We ran r²SCAN on HSE06 geometries on a pair made of a substitutional As impurity and a substitutional Pt impurity in diamond cubic Si (charge 0, spin 1/2, about Cs symmetry, nucleus: Pt with 3 Si at 2.31 to 2.33 Å and 1 As at 2.43 Å, part of the defect and with the most spin) and found that its Voronoi spin population of the atom is 0.223 electrons. We ran DD-PBE0 on HSE06 geometries on Co on Hf's site in monoclinic HfO2 [P21/c] (charge -2, spin 3/2, about C1 symmetry, nucleus: Co with 6 O at 2.06 to 2.29 Å, part of the defect and with the most spin) and found that its Voronoi spin population of the atom is 2.754 electrons.